{"compound": "SrCaRu4Ga10", "space_group": "C2/m", "method": "HISS", "remark": "doubtful: the cell and its end members may not have kept one structure", "mixing energy relative to SrRu2Ga5 and CaRu2Ga5 in the Immm structure [meV atom⁻¹]": 0.738}